With rev-vdW-DF2, we obtain for Br_Se defect in a free-standing 2H-MoSe2 monolayer (remark: not checked against measurements) a neutral-defect formation energy with μ_Br and μ_Se from solid Br and solid Se of 1.44 eV.

Calculations on Re_W defect in a free-standing 2H-WSe2 monolayer with HSE06 (remark: a hybrid suits the metal reservoir poorly; a lower bound, as the guest's own compounds aren't counted; not checked against measurements) yield an E_f(q = 0), W-rich, μ_Re = μ(hcp Re) of 1.50 eV and an E_f(q = 0), Se-rich, μ_Re = μ(hcp Re) of -0.45 eV.

Calculations on a freestanding 2H-phase MoS2 monolayer with one S atom replaced by O under 4% in-plane biaxial tension with HSE06 (remark: a lower bound, as the guest's own compounds aren't counted; not checked against measurements) yield a neutral defect formation energy (Mo-rich, O from O2 gas) of -1.88 eV and a neutral defect formation energy (S-rich, O from O2 gas) of -0.49 eV.

With rev-vdW-DF2, we obtain for a vacancy of N beside a vacancy of N in free-standing monolayer h-BN (remark: depends on the cell's size; not checked against measurements) an E_f(q = 0), N2 gas reference of 12.01 eV, a ΔEf, neutral charge state, B-rich conditions of 6.91 eV and a ΔEf, neutral charge state, N-rich conditions of 12.01 eV.

Calculations on O_Te defect in a free-standing 2H-MoTe2 monolayer with HSE06 (remark: not checked against measurements) yield an uncharged-defect formation energy (μ from O2 gas and solid Te) of -1.40 eV.

Calculations on boron atom replacing indium in a free-standing InSe monolayer with r2SCAN+rVV10 (remark: not checked against measurements) yield a formation energy when neutral (from α-B and solid In) of 1.96 eV.

Calculations on Cl_S in a penta-PdS2 single layer without substrate with rev-vdW-DF2 (remark: not checked against measurements) yield a formation energy of the neutral defect, referenced to Cl2 gas and α-S of 0.43 eV.

With HSE06, we obtain for two adjacent Se vacancies on the same face of suspended single-layer 1T-HfSe2 (remark: depends on the cell's size; not checked against measurements) a formation energy for q = 0 with μ_Se = E(bulk Se) of 7.31 eV, a ΔEf, neutral charge state, Hf-rich conditions of 2.67 eV and a ΔEf, neutral charge state, Se-rich conditions of 7.31 eV.